Calculated properties

compound; symmetry; system; theory; result
HfZr3Nb; No. 2; (010) facet, 14.0 Å film; v2-sregTM; vacuum work function 3.85 eV
Ca2HgBr6; No. 12; free-standing 2D crystal, 2 layers; HSE12s+SOC; calculated energy gap 3.32 eV